{"formula": "ordered Zn0.5Mg0.5Se0.25Te0.75", "sg": "R3m", "xc": "r²SCAN", "hole effective mass (harmonic mean over directions) [m0]": 0.320}